Calculated properties

* wurtzite ZnO (P63mc), Tc on Zn's site, charge +2, spin 1/2, about Cs symmetry, nucleus: Zn with 4 O at 1.92 to 2.10 Å, 3.04 Å from the atom with the most spin, mean of 2 alike: r2SCAN on HSE06 geometries (remark: the ground state is unsure) quadrupole coupling constant of ⁶⁷Zn 30.6 MHz, net spin within the atom's Voronoi cell 0.002 electrons